First-principles data

When Er impurity at the Ni site of the NiSi(010)/Si(001) heterointerface (1.69×10¹⁴ cm⁻²) is calculated with r2SCAN (remark: another sort of site lies lower; a lone dopant may differ; an idealized interface; this method failed its lab check), the relative energy (Si site in bulk-like NiSi vs. main interface site) is 0.51 eV.
We ran r2SCAN on substitutional Be on the Al, Ga or In site at the In0.5Al0.5P/In0.5Ga0.5P(001) heterointerface (1.55×10¹⁴ cm⁻²) and found that its ΔE vs. main interface site (Al site, In0.5Al0.5P atomic layer 1) is 0.10 eV, its relative energy (In site in bulk-like In0.5Al0.5P vs. main interface site) is 0.29 eV and its relative energy (Al site in bulk-like In0.5Al0.5P vs. main interface site) is 0.19 eV.
We ran r2SCAN on W in place of Mo at the interface of MoSi2(110) on Si(001) (1.12×10¹⁴ per cm²) (remark: an idealized interface; this method failed its lab check) and found that its ΔE (main interface site → interstitial site in Si interior) is 4.27 eV, its energy at the Mo site in the second atomic layer of MoSi2 relative to the main interface site is 0.00 eV and its relative energy (Mo site in bulk-like MoSi2 vs. main interface site) is 0.03 eV.
When Mo in place of Ni at the interface of NiGe(001) on Ge(001) (1.03×10¹⁴ per cm²) is calculated with HSE06 (remark: the contact is strongly strained; an idealized interface; the same calculation in r2SCAN failed its lab check), the energy on the Ni site in the fifth atomic layer of NiGe relative to the main interface site is 0.00 eV and the relative energy (Ni site in bulk-like NiGe vs. main interface site) is 0.74 eV.
We ran HSE06 on Pt impurity at the Ni site of the NiGe(212)/Ge(001) heterointerface (1.55×10¹⁴ cm⁻²) (remark: the contact is strongly strained; an idealized interface; the same calculation in r2SCAN failed its lab check) and found that its energy at the Ni site in the second atomic layer of NiGe relative to the main interface site is 0.00 eV, its energy relative to the main interface site (Ni site, third atomic layer of NiGe) is 0.07 eV and its relative energy (Ni site in bulk-like NiGe vs. main interface site) is 0.15 eV.
When Zn in place of Al, Ga or In at the interface of In0.5Al0.5P on In0.5Ga0.5P(001) (1.55×10¹⁴ per cm²) is calculated with HSE06, the relative energy (Ga site in bulk-like In0.5Ga0.5P vs. main interface site) is -0.03 eV, the ΔE vs. main interface site (Ga site, In0.5Ga0.5P atomic layer 4) is 0.00 eV, the energy at the Ga site in the second atomic layer of In0.5Ga0.5P relative to the main interface site is 0.03 eV and the relative energy (Al site in bulk-like In0.5Al0.5P vs. main interface site) is 0.15 eV.
When S in place of Si at the interface of Er3Si5(0001) on Si(111) (1.3×10¹⁴ per cm²) is calculated with HSE06 (remark: a lone dopant may differ; an idealized interface; the same calculation in r2SCAN failed its lab check), the relative energy when substituting for Si in the bulk-like region of Si (main interface site = 0) is 2.16 eV, the E_rel (substitutional, Si atomic layer 3, main interface site = 0) is 1.91 eV, the energy at the Si site in the second atomic layer of Er3Si5 relative to the main interface site is -0.01 eV and the relative energy (Si site in bulk-like Er3Si5 vs. main interface site) is -0.62 eV.
When Mg in place of Ge or Si at the interface of Si0.5Ge0.5 on Si(110) (1.19×10¹⁴ per cm²) is calculated with HSE06 (remark: another sort of site lies lower; the alloy is an ordered stand-in), the relative energy when substituting for Si in the bulk-like region of Si (main interface site = 0) is 0.52 eV, the energy at the Si site in the second atomic layer of Si0.5Ge0.5 relative to the main interface site is 0.00 eV, the energy at the Ge site in the second atomic layer of Si0.5Ge0.5 relative to the main interface site is 0.03 eV and the relative energy (Ge site in bulk-like Si0.5Ge0.5 vs. main interface site) is -0.02 eV.
When NiSi0.5Ge0.5(010) contact on Si0.5Ge0.5(001) with In at the Ge or Si site of the interface (1.62×10¹⁴ cm⁻²) is calculated with HSE06 (remark: an idealized interface; the same calculation in r2SCAN failed its lab check), the relative energy (Si site in bulk-like Si0.5Ge0.5 vs. main interface site) is 1.14 eV, the energy relative to the main interface site (Ge site, third atomic layer of Si0.5Ge0.5) is 0.88 eV, the ΔE vs. main interface site (Ge site, Si0.5Ge0.5 atomic layer 1) is 0.11 eV, the energy relative to the main interface site (Ge site, third atomic layer of NiSi0.5Ge0.5) is 0.00 eV and the relative energy (Ge site in bulk-like NiSi0.5Ge0.5 vs. main interface site) is 0.20 eV.
When Si→P substitution at the NiSi2/Si(111) interface (type B) (1.95×10¹⁴ cm⁻²) is calculated with r2SCAN (remark: a lone dopant may differ; an idealized interface; this method failed its lab check), the relative energy (Si site in bulk-like NiSi2 vs. main interface site) is 0.85 eV.
When substitutional Tl on Ge or Si sites at the Si0.5Ge0.5/Ge(001) interface (1.55×10¹⁴ cm⁻²) is calculated with r2SCAN (remark: the alloy is an ordered stand-in), the relative energy (Ge site in bulk-like Si0.5Ge0.5 vs. main interface site) is 0.25 eV and the relative energy (Si site in bulk-like Si0.5Ge0.5 vs. main interface site) is 0.20 eV.
We ran r2SCAN on substitutional O on the P site at the TiN(001)/InP(001) interface (1.43×10¹⁴ cm⁻²) (remark: a nearly equal site gives another shift; a lone dopant may differ; an idealized interface; this method failed its lab check on Si and Ge) and found that its relative energy (P site in bulk-like InP vs. main interface site) is 1.37 eV, its energy at the P site in the seventh atomic layer of InP relative to the main interface site is 1.25 eV, its energy relative to the main interface site (P site, third atomic layer of InP) is 0.65 eV and its ΔE vs. main interface site (P site, InP atomic layer 1) is 0.00 eV.